Computed values

With r2SCAN on HSE06 geometries, we obtain for the F_{i}–S_{Si} complex in diamond cubic Si in Fd-3m, No. 227 (charge 0, spin 1/2, about Cs symmetry, nucleus: Si with 4 Si at 2.36 to 2.37 Å, 5.88 Å from the atom with the most spin, mean of 3 alike) (remark: probably depends on the cell's size; sensitive to the k-mesh; the isotropic part lacks core polarization) an isotropic ²⁹Si hyperfine coupling a of -18.8 MHz and an axial ²⁹Si hyperfine coupling b (A∥ = a + 2b) of -0.34 MHz.
Calculations on the Sn_{Si}–Hf_{Si} complex in alpha-quartz SiO2 (charge +1, spin 1/2, about C1 symmetry, nucleus: Si with 4 O at 1.60 to 1.62 Å, 4.67 Å from the atom with the most spin) with PBEsol on HSE06 geometries (remark: the isotropic part lacks core polarization) yield an isotropic ²⁹Si hyperfine coupling a of 0.97 MHz and an axial ²⁹Si hyperfine coupling b (A∥ = a + 2b) of -0.10 MHz.
With DD-PBE0 on HSE06 geometries, we obtain for the Si_{C}–Mg_{Si} complex in 4H-SiC (4H polytype, charge +1, spin 1/2, on the hexagonal site of Si and the quasi-cubic site of C, about Cs symmetry, nucleus: Si with 3 C at 1.86 to 1.89 Å and 1 Si at 2.47 Å, 2.47 Å from the atom with the most spin, mean of 2 alike) (remark: this charge is never the stable one; the isotropic part lacks core polarization) an isotropic ²⁹Si hyperfine coupling a of -100 MHz and an axial ²⁹Si hyperfine coupling b (A∥ = a + 2b) of -22.5 MHz.